DFT results

[r2SCAN+U] triclinic FeTi₁₆V₇O₄₀ [P1̄, #2] (remark: the magnetic order is undecided): largest atomic moment = 3.46 μB, magnetisation = 0.02 T, lead of parallel spins over the best other order = -4 meV per magnetic atom
[r²SCAN] orthorhombic Mn₂GaO₆ [Pnnm, #58] (remark: the magnetic order is undecided): largest atomic moment = 2.24 μB, magnetisation = 0.00 T, size of the spin polarisation at Fermi level = 0.00 %, lead of parallel spins over the best other order = -4 meV per magnetic atom
[r2SCAN+U] orthorhombic BaNdFeO₄ [Pnma, #62] (remark: 4f moments left out): largest atomic moment = 3.74 μB, magnetisation = 0.00 T, lead of parallel spins over the best other order = -69 meV per magnetic atom
[r²SCAN] triclinic Cu₆RhO₈ [P1̄, #2]: largest atomic moment = 0.57 μB, magnetisation = 0.06 T, size of the spin polarisation at Fermi level = 54 %